Computed values

compound	symmetry	case	theory	result
PtCoSi<sub>4</sub>	P4/mmm	-	PBEsol	DOS within ~0.2 eV of E<sub>F</sub> 0.219 states/eV per atom
AlB2-type yttrium disilicide	-	under biaxial strain of +1% in the (0001) plane	LDA	DOS within ~0.2 eV of E<sub>F</sub> 0.608 states/eV per atom; strain energy E<sub>s</sub> 2.122 meV atom⁻¹; mean in-plane stress σ<sub>∥</sub> (positive = tensile) 1.970 GPa
RuPdGeSi	P4mm	-	PBE	DOS within ~0.2 eV of E<sub>F</sub> 0.375 states/eV per atom; mean Fermi velocity ⟨v<sub>F</sub>⟩ 4.185 10⁵ m/s
CoCu<sub>2</sub>	I4/mmm	under biaxial strain of -1% in the (110) plane	vdW-DF-cx	DOS within ~0.2 eV of E<sub>F</sub> 0.854 states/eV per atom; mean Fermi velocity ⟨v<sub>F</sub>⟩ 3.467 10⁵ m/s; spin polarization near E<sub>F</sub> -62.21 %; largest local spin magnetic moment μ<sub>spin</sub> 1.515 μ_B; strain energy E<sub>s</sub> 1.245 meV atom⁻¹; mean in-plane stress σ<sub>∥</sub> (positive = tensile) -1.625 GPa
TiMoB3	Cmcm	-	rSCAN	DOS within ~0.2 eV of E<sub>F</sub> 0.378 states/eV per atom
PtCo<sub>3</sub>Si<sub>4</sub>	R3	-	WC	DOS within ~0.2 eV of E<sub>F</sub> 0.437 states/eV per atom
hcp Hf	P63/mmc	-	AM05	DOS within ~0.2 eV of E<sub>F</sub> 0.790 states/eV per atom; Drude plasma energy ħω_p averaged over directions 4.253 eV; intraband plasma frequency ω<sub>p</sub> (E ∥ ab) 4.161 eV; c-axis Drude plasma frequency 4.432 eV; ⟨ρλ⟩ (orientational average) 13.58 10⁻¹⁶ Ω m²; basal-plane resistivity scaling figure of merit (ρ<sub>0λ</sub>) 15.19 10⁻¹⁶ Ω m²
Ba<sub>2</sub>PbMoO<sub>6</sub>	P4/mmm	-	PBE	DOS within ~0.2 eV of E<sub>F</sub> 0.362 states/eV per atom; spin polarization near E<sub>F</sub> 58.66 %